Simulation summary

Within HSE06, a tin dopant on a gallium site paired with a sulfur dopant on an arsenic site (SnGa–SAs) in zinc blende gallium(III) arsenide (F-43m, cubic) (in its lowest form at each charge) (remark: the pair may not be bound) is found to have a transition level above the valence band top at a hydrostatic volume change of -1.5% (+2/0) of 0.858 eV, a transition level above the valence band top at a hydrostatic volume change of +1.5% (+2/0) of 0.862 eV, a transition level above the valence band top at -2% biaxial strain in the (001) plane in the most favourable orientation (+2/0) of 0.764 eV, a transition level above the valence band top at +2% biaxial strain in the (001) plane in the most favourable orientation (+2/0) of 0.715 eV, a transition level above the valence band top at -1% strain under uniaxial stress along [110] in the most favourable orientation (+2/0) of 0.781 eV and a transition level above the valence band top at +1% strain under uniaxial stress along [110] in the most favourable orientation (+2/0) of 0.806 eV. Within HSE06, antisite phosphorus on the indium sublattice paired with a carbon dopant on a phosphorus site (PIn–CP) in zinc blende indium(III) phosphide (in its lowest form at each charge) is found to have a transition level above the valence band top at a hydrostatic volume change of -1.5% (0/-1) of 1.383 eV, a transition level above the valence band top at a hydrostatic volume change of +1.5% (0/-1) of 1.265 eV, a transition level above the valence band top at -2% biaxial strain in the (001) plane in the most favourable orientation (0/-1) of 1.286 eV, a transition level above the valence band top at +2% biaxial strain in the (001) plane in the most favourable orientation (0/-1) of 1.071 eV, a transition level above the valence band top at -1% strain under uniaxial stress along [110] in the most favourable orientation (0/-1) of 1.292 eV and a transition level above the valence band top at +1% strain under uniaxial stress along [110] in the most favourable orientation (0/-1) of 1.296 eV. Al on Hf's site next to Ti on Hf's site in HfO2 (Pca21) (in its lowest form at each charge) was studied in HSE06 (remark: the pair may not be bound; the supercell may bias an open shell's anisotropy; its two charges lie on unlike sites or axes; not checked against measurements), where its transition level above the valence band top at a hydrostatic volume change of -1.5% (-1/-2) equals 4.106 eV, its transition level above the valence band top at a hydrostatic volume change of +1.5% (-1/-2) equals 3.939 eV, its transition level above the valence band top at +2% biaxial strain in the (001) plane (-1/-2) equals 3.854 eV, its transition level above the valence band top at -1% strain under uniaxial stress along [100] (-1/-2) equals 4.001 eV and its transition level above the valence band top at +1% strain under uniaxial stress along [100] (-1/-2) equals 4.033 eV. Sulfur at a substitutional site paired with carbon at a substitutional site (SSi–CSi) in silicon-I (in its lowest form at each charge) was studied in HSE06, where its transition level above the valence band top at a hydrostatic volume change of -1.5% (+1/0) equals 0.386 eV, its transition level above the valence band top at a hydrostatic volume change of +1.5% (+1/0) equals 0.427 eV, its transition level above the valence band top at -2% biaxial strain in the (001) plane in the most favourable orientation (+1/0) equals 0.274 eV, its transition level above the valence band top at +2% biaxial strain in the (001) plane in the most favourable orientation (+1/0) equals 0.269 eV, its transition level above the valence band top at -1% strain under uniaxial stress along [110] in the most favourable orientation (+1/0) equals 0.316 eV and its transition level above the valence band top at +1% strain under uniaxial stress along [110] in the most favourable orientation (+1/0) equals 0.367 eV. B on C's site next to S on C's site in C (Fd-3m) (in its lowest form at each charge) was studied in HSE06, where its transition level above the valence band top at a hydrostatic volume change of -1.5% (0/-1) equals 4.847 eV, its transition level above the valence band top at a hydrostatic volume change of +1.5% (0/-1) equals 4.780 eV, its transition level above the valence band top at -2% biaxial strain in the (001) plane in the most favourable orientation (0/-1) equals 4.585 eV, its transition level above the valence band top at +2% biaxial strain in the (001) plane in the most favourable orientation (0/-1) equals 4.188 eV, its transition level above the valence band top at -1% strain under uniaxial stress along [110] in the most favourable orientation (0/-1) equals 4.713 eV and its transition level above the valence band top at +1% strain under uniaxial stress along [110] in the most favourable orientation (0/-1) equals 4.512 eV. Within HSE06, a vacancy on the aluminum sublattice paired with a beryllium dopant on an aluminum site (VAl–BeAl) in 2H-aluminum nitride (in its lowest form at each charge) (remark: the spin is unsure; its two charges lie on unlike sites or axes; not checked against measurements) is found to have a transition level above the valence band top at a hydrostatic volume change of -1.5% (0/-1) of 1.464 eV, a transition level above the valence band top at a hydrostatic volume change of +1.5% (0/-1) of 1.544 eV, a transition level above the valence band top at -2% biaxial strain in the (001) plane (0/-1) of 1.699 eV, a transition level above the valence band top at +2% biaxial strain in the (001) plane (0/-1) of 1.304 eV, a transition level above the valence band top at -1% strain under uniaxial stress along [100] in the most favourable orientation (0/-1) of 1.534 eV and a transition level above the valence band top at +1% strain under uniaxial stress along [100] in the most favourable orientation (0/-1) of 1.450 eV. A vacancy on the lanthanum sublattice paired with a hafnium dopant on an aluminum site (VLa–HfAl) in rhombohedral lanthanum aluminum oxide (R-3c, rhombohedral) (in its lowest form at each charge) was studied in HSE06 (remark: rough, as the host's stress is far from linear; the supercell may bias an open shell's anisotropy; not checked against measurements), where its transition level above the valence band top at a hydrostatic volume change of -1.5% (-1/-2) equals 0.699 eV, its transition level above the valence band top at a hydrostatic volume change of +1.5% (-1/-2) equals 0.716 eV, its transition level above the valence band top at +2% biaxial strain in the (001) plane (-1/-2) equals 0.639 eV and its transition level above the valence band top at -1% strain under uniaxial stress along [100] in the most favourable orientation (-1/-2) equals 0.636 eV. Within HSE06, N on O's site next to Ta on Zr's site in monoclinic ZrO2 (P21/c) (in its lowest form at each charge) (remark: the pair may not be bound; the supercell may bias an open shell's anisotropy; its two charges lie on unlike sites or axes; not checked against measurements) is found to have a transition level above the valence band top at a hydrostatic volume change of -1.5% (+3/0) of 1.571 eV, a transition level above the valence band top at a hydrostatic volume change of +1.5% (+3/0) of 1.616 eV, a transition level above the valence band top at -2% biaxial strain in the (001) plane (+3/0) of 1.655 eV, a transition level above the valence band top at +2% biaxial strain in the (001) plane (+3/0) of 1.612 eV, a transition level above the valence band top at -1% strain under uniaxial stress along [100] (+3/0) of 1.598 eV and a transition level above the valence band top at +1% strain under uniaxial stress along [100] (+3/0) of 1.580 eV.